Within rev-vdW-DF2//r2SCAN+rVV10, gaseous Al(NMe2)3 (remark: only r2SCAN+rVV10 has a lab check's verdict) is found to have a dimerisation energy (per dimer, negative if bound) of -1.89 eV.

gaseous InI3 was studied in rev-vdW-DF2//r2SCAN+rVV10 (remark: only r2SCAN+rVV10 has a lab check's verdict), where its dimerisation energy (per dimer, negative if bound) equals -0.93 eV.

Within RPBE//r2SCAN+rVV10, gaseous GaFCl2 (remark: only r2SCAN+rVV10 has a lab check's verdict) is found to have a dimerisation energy (per dimer, negative if bound) of -1.02 eV.